Simulation summary

- bare (-111) surface of monoclinic HfO2, Si atom (in Cl3Si; bonded to 3 Cl, and to O of the surface) of reacted SiCl4 (split into Cl3Si (on Hf and O) and Cl (on Hf)), adsorbate coverage of 0.76 per nm²: PBEsol ΔSCF on r²SCAN+rVV10 geometries (remark: its lab check passed, but had no case like this; other products may be lower) Si 2p3/2 XPS binding energy referred to the vacuum level of the surface before adsorption and calibrated to a single measured peak 108.78 eV
- Ru(0001)-(2×2) with 0.25 ML of O in hcp sites, Si atom (in C3H7ClSi; bonded to C and Cl, and to O and Ru of the surface) of reacted Si(nPr)Cl3 (split into C3H7ClSi (on O and Ru) and 2 × Cl (on Ru)), adsorbate coverage of 0.99 per nm²: RPBE ΔSCF on r²SCAN+rVV10 geometries (remark: its lab check passed, but had no case like this; other products may be lower) Si 2p3/2 core-electron binding energy (CEBE) from EF on a scale anchored to one measured line 100.25 eV